Calculated properties

We ran LAK on r2SCAN geometries on Ge (Fd-3m) with Be on 1.56% of the Ge sites (6.8×10²⁰ cm⁻³) (periodic array of neutral dopants, at the undoped r2SCAN lattice, no spin-orbit coupling, conduction band edge taken at L) (remark: not checked against measurements) and found that its E_VBM − EF (pristine host, rigid bands, equal hole concentration) is 0.486 eV and its density of states at EF with the host bands unperturbed and EF shifted to give the same hole concentration is 4.9e+21 per eV per cm³.
When the band of the antisymmetric In-C stretch of CH3 bonded to In (one mode per cell) at the reacting site after the step InMe3 → InMe2* + Me* on Ru(0001) with a (2×2) O adlayer at quarter-monolayer coverage in hcp hollows (slab model with a cell area of 1.0 nm²) is calculated with r2SCAN+rVV10 (remark: not checked against measurements; the product may have lower forms), the per-cell infrared absorption intensity for light polarized normal to the surface is 0.1 km/mol.
When the reaction O-H* + Si3H8 → O-SiH2(SiH3)* + SiH4 (first ligand exchange) on OH-functionalized amorphous SiO2 (4.1 groups/nm²) (computational cell spanning 1.45 nm^2) is calculated with transition-state theory on r2SCAN+rVV10 (remark: this method missed its lab check on barriers; one patch of a glass that a learned potential made), the log10(r/s⁻¹) per free site from the gas at 1 Torr and 100 °C is -16.2, the log10(r/s⁻¹) per free site from the gas at 1 Torr and 200 °C is -12.8, the log10(r/s⁻¹) per free site from the gas at 1 Torr and 300 °C is -10.6, the log10(r/s⁻¹) per free site from the gas at 1 Torr and 400 °C is -9.0, the base-10 logarithm of the forward reaction rate constant (s⁻¹) from the adsorbed complex at 100 °C is -12.0 and the base-10 logarithm of the forward reaction rate constant (s⁻¹) from the adsorbed complex at 200 °C is -6.9.
When Al(CH3CH(CH2)CH3)2Cp adsorbed on Al-terminated D023-ZrAl3(110) is calculated with rev-vdW-DF2 (remark: this method missed its lab check on binding energies; some starts fell apart, so it may be short-lived), the harmonic Gibbs free energy of adsorption at 10 Pa and 200 °C is 0.10 eV, the harmonic Gibbs free energy of adsorption at 10 Pa and 300 °C is 0.40 eV and the harmonic Gibbs free energy of adsorption at 10 Pa and 400 °C is 0.70 eV.
We ran rev-vdW-DF2//r2SCAN+rVV10 on the reaction Hf(C2H5)3* + F* + Zn(C2H5)2(g) → Hf(C2H5)4* + ZnF(C2H5)(g) at a top Hf atom (originally bonded to 6 F) on HfF4(-111) (1.78 nm² cell) (remark: not checked against measurements) and found that its reaction energy ΔE for taking up the ligand is 1.71 eV.
We ran binary-encounter-Bethe (BEB) theory on G0W0 levels//ωB97X-D3(BJ) on gaseous Ru(CO)2(PF3) (name: dicarbonyl(trifluorophosphine)ruthenium) (remark: not checked against measurements) and found that its maximum total ionisation cross section by electron impact is 18.5 Å² and its electron energy E_max at peak ionization cross section is 92 eV.
We ran r2SCAN+rVV10 on the reaction O-Ti(OiPr)3* + H2O → O-Ti(OH)(OiPr)2* + iPrOH (co-reactant's ligand exchange; following O-H* + Ti(OiPr)4 → O-Ti(OiPr)3* + iPrOH; the grafted Ti is bonded to two O of the surface) on hydroxylated monoclinic ZrO2(-111), with 4.5 bridging OH per nm² (computational cell spanning 1.33 nm^2) and found that its saddle-point distance R(H···O) of the bond formed in the reaction is 1.10 Å, its saddle-point distance R(Ti···O) of the bond formed in the reaction is 2.25 Å, its saddle-point distance R(O···H) of the bond broken in the reaction is 1.38 Å, its saddle-point distance R(Ti···O) of the bond broken in the reaction is 2.07 Å and its lower bound on the imaginary barrier frequency ω‡ is 463 cm-1.
We ran r2SCAN molecular dynamics on the recoil ejection of Mo from the surface of initially clean Mo(100) surface with S at a coverage of 2.5 × 10¹⁴ cm⁻² (Mo launched straight out along the surface normal, E_recoil = 7.046 eV, 9×Mo-Mo + 1×Mo-S bonds, 0.98 Å under the highest atom, A = 0.79 nm², T = 0 K, one run) and found that its peak restoring force on Mo is 3.59 eV/Å, its Mo rise at F_max is 0.55 Å, its ejection angle from the surface normal as the Mo clears the surface is 30 deg, its lateral kinetic energy of the Mo atom as it clears the surface is 0.12 eV, its slab kinetic energy as the Mo atom clears the surface is 0.33 eV and its max. displacement in the slab as the Mo gets clear is 0.28 Å.
We ran r2SCAN on a Ga atom (bonded to 5 O; 3.89 Å from the defect) at interstitial H (charge +1; as a hydroxyl; nearest metals Ga at 2.4 Å, Ga at 2.5 Å, In at 2.6 Å, In at 2.6 Å and In at 2.7 Å) in amorphous In-Ga-O with In:Ga = 1:1 (remark: not checked against measurements; a learned potential made the glass; without the cell's charged background, about 0.2 eV higher per unit of positive charge; with the core hole its sign may differ) and found that its initial-state Ga 1s core-level shift (CLS) from the mean Ga binding energy in the defect-free film is 0.13 eV and its initial-state contribution to the Ga 1s binding energy shift, referenced to the same atom with no defect present is -0.01 eV.
When the reaction Mg-O + NH3 → Mg-NH2 + H-O of one molecule with one Mg-O bond in amorphous CaMgSi2O6 network (at a 1.97 Å bond chosen for low product energy, attacked Mg: 4 O, leaving O: 1 Si + 2 Mg at 112° and 125° to the bond) is calculated with r2SCAN+rVV10 (remark: this method missed its lab check on reaction energies; a learned potential made the glass; other bonds change too; the search is unsure in glasses with a metal; the attacked bond doesn't fully break), the ΔGr (T = 25 °C, pi = 1 bar for every gas) is 0.74 eV, the ΔGr (T = 400 °C, pi = 1 bar for every gas) is 1.36 eV and the ΔGr (T = 900 °C, pi = 1 bar for every gas) is 2.15 eV.
When an α-In2Se3-type monolayer of AlGaSe3 (Se-Al-Se-Ga-Se from the bottom) (relaxed from a polar start, fourfold metal below and sixfold above) is calculated with PBEsol (remark: not checked against measurements; another form is lower than the polar one), the lattice const. is 3.763 Å, the distance between the top and bottom atomic planes is 6.29 Å, the zX,mid − (zM1 + zM2)/2 is 0.355 Å, the out-of-plane polarization P_2D (positive upward) is -11.46 pC/m and the vacuum-to-vacuum electrostatic potential step (top minus bottom) is -1.294 V.
We ran LAK on r2SCAN geometries on a Zn atom (bonded to 4 O at 1.91 to 2.00 Å) in amorphous In-Zn oxide (In:Zn = 1:2) (defect-free, quenched sample 3) (remark: such values missed their lab check; a learned potential made the glass) and found that its ⁶⁷Zn quadrupolar coupling constant C_Q is -17.1 MHz.
When an orthorhombic (Pca2_1) ZrO2(001) ferroelectric capacitor with W(110) electrodes at zero bias (8 cation planes thick, bcc W strained to fit the film, abrupt single-domain model, polarization counted from cubic fluorite, with 1/2 F added for each outermost cation at its top interface, polarized away from the top interface) is calculated with LDA on r2SCAN+rVV10 geometries (remark: the same calculation in HSE06 missed its lab check), the φBn at the interface where P points from the electrode into the film is 1.02 eV, the electron barrier height for polarization directed toward the interface is 1.55 eV, the hole injection barrier at the electrode from which the polarization points away is 2.79 eV and the Schottky barrier for holes ΦBp (P toward the contact) is 2.26 eV.
When the reaction Si2H6* → 2 SiH3* on Ir(111) precovered with 2.5 Me-amd per nm² (1.61 nm² cell, Me-amd: N,N'-dimethylacetamidinate) is calculated with optB88-vdW//rev-vdW-DF2 (remark: the same calculation in rev-vdW-DF2 missed its lab check on clean surfaces' barriers; the path may rise further; any barrier to entering the layer is left out; only an estimate, as no saddle converged), the transition-state level on the energy profile, with the gas-phase reactant as zero is 0.05 eV.
We ran harmonic transition-state theory on optB88-vdW//rev-vdW-DF2 on the loss of one H atom from adsorbed AlH(CH3)Cl to the Al/Ru-terminated RuAl(110) surface, leaving Al(CH3)Cl* and H* (remark: the same calculation in rev-vdW-DF2 missed its lab check on barriers) and found that its log10 of the forward rate constant in s⁻¹ at 200 °C is 12.6, its log10 of the forward rate constant in s⁻¹ at 300 °C is 12.8, its log10 of the forward rate constant in s⁻¹ at 400 °C is 12.9, its log10 of the reverse rate constant in s⁻¹ at 300 °C, per site at unit coverages is 13.1 and its log10 of the reaction probability per gas-surface collision at 300 °C is 0.0.
We ran B2GP-PLYP-D3(BJ)//ωB97X-D3(BJ) on the Pt(NH2)⁺ + acac + 2 e⁻ dissociative-ionization channel of e⁻ + Pt(NH2)(acac) in the gas phase (acac: acetylacetonato) (remark: not checked against measurements) and found that its Eth (thermochemical, 0 K) is 12.23 eV.
When an O atom (bonded to 3 Ga; 2.10 Å from the defect) at an O vacancy (charge 0; the missing O was bonded to 1 In and 2 Ga; nearest metals Ga at 1.6 Å, In at 1.7 Å, Ga at 1.9 Å, Ga at 3.0 Å and Ga at 3.4 Å) in amorphous In-Ga-O with In:Ga = 1:2 is calculated with r2SCAN (remark: not checked against measurements; a learned potential made the glass; with the core hole its sign may differ), the initial-state O 1s core-level shift (CLS) from the mean O binding energy in the defect-free film is -0.01 eV and the initial-state contribution to the O 1s binding energy shift, referenced to the same atom with no defect present is 0.59 eV.
When Pd substituting for W in amorphous W4N (mean of the per-site values) is calculated with RPBE on r2SCAN geometries (remark: not checked against measurements; a learned potential made the glass), the energy of substitution with Pd and W chemical potentials taken from the bulk elements is 0.29 eV.
When a Ga atom (bonded to 4 O and 1 H; to 4 O without the defect; 1.72 Å from the defect) at interstitial H (charge -1; as H on metal; nearest metals Zn at 1.6 Å, Ga at 1.7 Å, Ga at 3.1 Å, Zn at 3.2 Å and Zn at 3.4 Å) in amorphous Ga-Zn-O with Ga:Zn = 1:5 is calculated with LAK on r2SCAN geometries (remark: such values missed their lab check; a learned potential made the glass; usually not the lowest form at this charge), the ⁷¹Ga quadrupole coupling C_Q (eQV_zz/h) is 8.6 MHz.
We ran optB86b-vdW on r2SCAN geometries on Sn diffusion via vacancies in cubic tantalum carbide (TaC) in #225 (occupying the Ta lattice site, associated with a missing Ta atom) (remark: not checked against measurements) and found that its Eb(solute–vacancy), with Eb > 0 for attraction is 0.11 eV.
When Y on La's site next to Zr on La's site in hexagonal La2O3 in P-3m1 (charge 0, spin 1/2, about Cs symmetry, nucleus: La with 7 O at 2.37 to 2.97 Å, 3.62 Å from the atom with the most spin, mean of 2 alike) is calculated with HSE06 (remark: this charge is never the stable one; the isotropic part lacks core polarization), the A_iso(¹³⁹La) is -11.4 MHz and the b(¹³⁹La) (A∥ = a_iso + 2b) is 3.59 MHz.
When an isolated Al adatom at the A-type step (square microfacet) of Co(0001) is calculated with r2SCAN+rVV10 (remark: this method missed its lab check on barriers), the terrace hopping barrier, upper terrace is 0.063 eV, the diffusion barrier for hopping along the lower step edge is 0.226 eV, the hopping barrier for interlayer transport down the step, measured from the upper-edge site is 0.683 eV, the ES barrier for descent by hopping, E_saddle(step) − E_saddle(terrace) is 0.601 eV, the push-out barrier for step descent, from the upper edge is 0.381 eV and the Ehrlich–Schwöbel barrier via atomic exchange (saddle-point energy at the step minus that on the terrace) is 0.300 eV.
We ran B3LYP-D4/C-PCM on the second intermediate in the aqueous cleavage of the Si-C bond of SiF3-CH2NH2 (a cluster model of a low-k film, as made or after a plasma) by HF2⁻ (3 further explicit waters, etchant at 1 mol/L, associative path; at this point: adduct) and found that its Si–C_LG distance (LG: leaving group) is 1.951 Å.
We ran HSE06 on r2SCAN+rVV10 geometries on antipolar orthorhombic (Pbca) ZrO2 with Ce on 12.5% of the cation sites (clamped to the polar phase's (111) plane at -2% biaxial strain, in its own lowest orientation, one quasi-random Zr28Ce4O64 cell) (remark: not checked against measurements) and found that its energy difference from the polar Pca2_1 film, E − E_film(Pca2_1) is -3.4 meV per formula unit.